Q: What does r2SCAN meta-GGA give for the (100) 180° domain wall in orthorhombic Pca21 HfO2 (tetragonal pattern retained, polar layers in registry, εa = 0% and εb = +3% normal to the polar axis) (remark: not checked against measurements)?
A: The wall energy is 185.3 mJ/m², the barrier for the whole wall to move one step (with oxygen staying in its cation tetrahedron) is 132.3 mJ/m² and the change in polarization across the wall (with oxygen staying in its cation tetrahedron) is 95.7 μC/cm².

Task: estimate the PBEsol on rescaled r2SCAN geometries result for TiC (Fm-3m).
Answer: formation energy -0.92 eV/atom
Measurements on it find a formation enthalpy of -184.1 kJ/mol, or -0.95401 eV/atom (NaCl type, 298 K).

Task: estimate the a collision-limit estimate on r2SCAN-D4//PBE0-D3(BJ) with Lindemann falloff result for the gas-phase reaction cyclo[C(CH3)CH2CH2CH2CH] → cyclo[C(CH3)CHCH2CH2CH] + H (remark: not checked against measurements).
Answer: log10 of an upper bound on the rate constant in s⁻¹ (300 °C, in 100 Pa of N2) -12.7

Q: What does HSE06 hybrid DFT give for interstitial H in non-crystalline Ga-Zn oxide of metal ratio Ga:Zn = 1:1 (mean over samples, EF = E_CBM, vs. ½H2) (remark: a learned potential made the glass; the activation energy is too high, to judge by measurements)?
A: The lowest formation energy plus long-range migration barrier (charge +1) is 0.88 eV.

Q: What does rev-vdW-DF2 give for a Me-amd adlayer on Ru(10-15) (1.69 nm² cell, Me-amd: N,N'-dimethylacetamidinate)?
A: The work function (0.6 per nm²) is 4.16 eV, the mean Bader charge per adsorbate (0.6 per nm²) is -0.31 e, the work function (1.2 per nm²) is 3.67 eV, the mean Bader charge per adsorbate (1.2 per nm²) is -0.35 e, the work function (1.8 per nm²) is 3.34 eV and the mean Bader charge per adsorbate (1.8 per nm²) is -0.40 e.

Task: estimate the rev-vdW-DF2 result for the AlF3 adsorbate on Mo(110) (remark: this method missed its lab check on binding energies).
Answer: harmonic free energy of adsorption at 10 Pa (200 °C) -0.71 eV, harmonic free energy of adsorption at 10 Pa (300 °C) -0.46 eV and harmonic free energy of adsorption at 10 Pa (400 °C) -0.22 eV

Task: estimate the r2SCAN+rVV10 result for a free-standing (010) film of 6 cation layers cut from polar orthorhombic (Pca21) Hf0.5Zr0.5O2 (polar axis c, Hf and Zr in alternate planes, with 2 × (O added as a peroxide) on each face per 27 Å² cell) (remark: not checked against measurements).
Answer: change from the bulk in the spacing between cation layers 1 and 2 (counted from the surface, mean of both faces) 0.3 %, change from the bulk in the spacing between cation layers 2 and 3 (counted from the surface, mean of both faces) -0.1 % and change from the bulk in the spacing between cation layers 3 and 4 (counted from the surface, mean of both faces) -0.1 %

Task: estimate the r2SCAN on r2SCAN+rVV10 geometries result for a Cl atom (bonded to Sb) of intact adsorbed SbCl3 on bare Cu(111) (coverage 1.14 per nm²) (remark: at best metastable, as a reacted form is lower; a charge-transfer final state, so the main line may lie higher).
Answer: Bader charge of Cl (with the core hole, counting its charge) 0.01 e and adsorbate's gain of Bader electrons with the core hole (which overstates the charge transfer) 0.82

Q: What does transition-state theory on optB88-vdW//r2SCAN+rVV10 give for the reaction N-H* + Ru(cymene)(chd) → N-Ru(cymene)(chd·H)* (Ru(cymene)(chd) = (1,3-cyclohexadiene)(p-cymene)ruthenium) on a-Si3N4 with 4.3 NH2/nm² and 4.3 NH/nm² (cell footprint 1.16 nm², gas pressure set to 10 Pa) (remark: r2SCAN+rVV10 missed its lab check on sticking probabilities; a lower path may exist; crowded by its periodic images; its edge-sharing tetrahedra may be unusually reactive; one patch of a glass that a learned potential made; the slab has a lower form)?
A: The Arrhenius activation energy of the reaction from the adsorbed state (250 °C) is 1.39 eV, the log10 of the rate constant of the reaction from the adsorbed state in s⁻¹ (250 °C) is 0.3, the log10 of the reverse rate constant in s⁻¹ (250 °C) is 7.0 and the log10 of the forward rate per site in s⁻¹, ignoring the reverse reaction (250 °C) is -3.4.

Task: estimate the r2SCAN meta-GGA result for a Ga atom (bonded to 5 O; 3.96 Å from the defect) at an O vacancy (charge 0; the missing O was bonded to 1 In and 3 Ga; nearest metals In at 1.8 Å, Ga at 1.9 Å, Ga at 2.3 Å, Ga at 2.3 Å and Ga at 3.2 Å) in amorphous ternary oxide containing indium and gallium in a mole ratio of 1 to 2 (remark: such values missed their lab check; a learned potential made the glass).
Answer: quadrupole coupling C_Q of ⁷¹Ga -17.0 MHz and field-gradient asymmetry η 0.69

Q: What does r2SCAN-D4//ωB97X-D3(BJ) give for the gas-phase dissociative electron attachment e⁻ + SiH3(OMe) → SiH3⁻ + OCH3 (remark: not checked against measurements)?
A: The thermochemical threshold energy at 0 K is 3.07 eV.

Task: estimate the r2SCAN on HSE06 geometries result for the Ti–vacancy complex (Ti_In–V_In) in bixbyite In2O3 (No. 206) (charge -1, spin 1/2, on the In site with 6 O at a mean 2.18 Å and the In site with 6 O at a mean 2.19 Å, about C1 symmetry, nucleus: In with 6 O at 2.11 to 2.23 Å, 2.23 Å from the atom with the most spin) (remark: this charge is never the stable one; the isotropic part lacks core polarization).
Answer: isotropic ¹¹⁵In hyperfine coupling a -150 MHz and axial ¹¹⁵In hyperfine coupling b (A∥ = a + 2b) 1.00 MHz

Task: estimate the transition-state theory on r2SCAN+rVV10 result for the reaction O-H* + HfCp(NMe2)3 → O-Hf(C5H5)(NMe2)2* + HNMe2 (HfCp(NMe2)3 = (cyclopentadienyl)tris(dimethylamido)hafnium) at a full inhibitor layer of 1,3-dimethylimidazol-2-ylidene (bound by IMe + H* → C5H9N2*; 0.7 per nm²) on amorphous SiO2 surface with an OH density of 4.1 nm⁻² (cell footprint 1.45 nm², gas pressure set to 10 Pa) (remark: not checked against measurements; an unconfirmed saddle; one patch of a glass that a learned potential made; the slab has a lower form; with estimated vibrations).
Answer: log10 of the reverse rate constant in s⁻¹ (250 °C) 5.2 and log10 of the reaction probability per collision (250 °C) 0.0

Q: What does r2SCAN meta-GGA give for the W–O complex (W_In–O_i) in monoclinic InGaZnO4 (No. 10) (row-ordered Ga/Zn, charge state +3, at the In site coordinated by 6 O (2.17–2.23 Å) and the O site coordinated by 1 Ga (1.94 Å) and 3 In (2.21–2.23 Å)) (remark: such values missed their lab check)?
A: The initial-state O 1s binding-energy shift from the perfect crystal (one atom 2.8 Å from the defect's centre) is 1.80 eV, the initial-state O 1s binding-energy shift from the perfect crystal (one atom 3.1 Å from the defect's centre) is 1.57 eV, the initial-state O 1s binding-energy shift from the perfect crystal (one atom 3.2 Å from the defect's centre) is 0.88 eV, the initial-state O 1s binding-energy shift from the perfect crystal (one atom 4.1 Å from the defect's centre) is 0.72 eV, the initial-state O 1s binding-energy shift from the perfect crystal (one atom 5.9 Å from the defect's centre) is 1.28 eV and the initial-state O 1s binding-energy shift from the perfect crystal (one atom 6.0 Å from the defect's centre) is 1.37 eV.

Task: estimate the r2SCAN+rVV10 result for the reaction Si2H6(g) → Si2H5* + H* (dissociative adsorption) at the two atoms of one dimer (bare Si and bare Si) on adsorbate-free Si(001)-2×1 with one P atom on the nearest crystallographically similar top site not bonded to the site (surface cell area 2.36 nm²) (remark: not checked against measurements).
Answer: adsorption energy before reaction (negative if bound) -0.65 eV and reaction energy (from the separated reactants to the product) -2.61 eV

Q: What does ωB97X-D3(BJ) give for gaseous benzotriazole⁻ (doublet, anion of: benzotriazole) (remark: more diffuse functions might bind the anion more; the ion is at best metastable)?
A: The C-H bond length is 1.096 Å, the shortest C-C bond length is 1.396 Å, the longest C-C bond length is 1.435 Å, the shortest C-N bond length is 1.350 Å, the longest C-N bond length is 1.358 Å and the N-H bond length is 1.002 Å.

Q: What does r2SCAN+rVV10 with HSE06 band edges give for an As-for-Mo substitution in 2H-MoS2 (No. 194) (remark: this method missed its lab check)?
A: The highest stable charge is 0.00 e.

Q: What does DFT (PBEsol) give for randomly distributed Al_Ta substitutional defects in cubic TaC (No. 225) (concentration 12% on the tantalum sublattice, 5.8 per 100 sites overall)?
A: The shortest distance from Al to the nearest Al is 2.96 Å, the shortest distance from Al to the nearest Ta is 3.03 Å, the shortest distance from Al to the nearest C is 2.11 Å, the shortest distance from Ta to the nearest Ta is 3.07 Å, the shortest distance from Ta to the nearest C is 2.16 Å and the shortest distance from C to the nearest C is 3.01 Å.

Q: What does scalar-relativistic r2SCAN give for an isolated pair of neutral Se and I atoms (lowest electronic state found, spin-unrestricted)?
A: The net number of unpaired spins (1.3 Å apart) is 1, the net number of unpaired spins (1.4 Å apart) is 1, the net number of unpaired spins (1.5 Å apart) is 1, the net number of unpaired spins (1.6 Å apart) is 1, the net number of unpaired spins (1.8 Å apart) is 1 and the net number of unpaired spins (2 Å apart) is 1.

Task: estimate the harmonic transition-state theory on rev-vdW-DF2 result for SiCl3N(CH3)2_ads → SiCl2N(CH3)2_ads + Cl_ads on silicon-terminated TiSi2(111) with the C54 structure (remark: this method missed its lab check on barriers).
Answer: log10 of the forward rate constant in s⁻¹ (200 °C) 4.2, log10 of the forward rate constant in s⁻¹ (300 °C) 5.6, log10 of the forward rate constant in s⁻¹ (400 °C) 6.6, log10 of the backward rate constant in s⁻¹ (300 °C, per site at unit coverages) -1.1 and log10 of the reaction probability per collision from the gas (300 °C) -6.6

Task: estimate the HSE06 on r2SCAN geometries result for an O atom (bonded to 3 In and 1 Zn; 3.27 Å from the defect) at an O vacancy (charge 0; the missing O was bonded to 1 In and 3 Zn; nearest metals In at 1.5 Å, Zn at 1.7 Å, Zn at 2.4 Å, Zn at 2.4 Å and In at 3.4 Å) in amorphous ternary oxide containing indium and zinc in a mole ratio of 1 to 1 (remark: such values missed their lab check; a learned potential made the glass).
Answer: quadrupole coupling C_Q of ¹⁷O 2.03 MHz

Task: estimate the RPBE result for substitutional Mg on Si sites at the (110) twin boundary of MnP-type NiSi (A = 0.68 nm² per solute) (remark: not checked against measurements; the fracture surfaces are metastable).
Answer: Rice-Wang change in the work of separation per solute atom (negative if embrittling) (solute at its most stable site on either fracture surface) -0.37 eV

Q: What does B2GP-PLYP-D3(BJ)//ωB97X-D3(BJ) give for the gas-phase dissociative electron attachment e⁻ + SbCl2(NMe2) → SbCl(NMe2) + Cl⁻ (remark: not checked against measurements)?
A: The thermochemical threshold energy at 0 K is -0.04 eV.

Q: What does r2SCAN meta-GGA give for a near-interface Ga dangling bond backed by three N, SiO2 on the polar faces of GaN (0.7 Å into the GaN from interface 1, the Ga face, (0001), of GaN against SiO2, total charge 0, reaction: Ga• + H2O → Ga-OH + H) (remark: one path at one site in one model; the released atom ends up bonded, not free; the end is hardly a minimum; more than one step, with one saddle converged; the end differs between HSE06 and r2SCAN; only H's modes are counted, with one too many at the saddle; not checked against measurements)?
A: The zero-point correction to the forward barrier (with hydrogen) is -0.177 eV, the zero-point correction to the forward barrier (with deuterium) is -0.125 eV, the zero-point correction to the reverse barrier (with hydrogen) is -0.004 eV, the zero-point correction to the reverse barrier (with deuterium) is -0.003 eV, the zero-point correction to the reaction energy (with hydrogen) is -0.173 eV and the zero-point correction to the reaction energy (with deuterium) is -0.122 eV.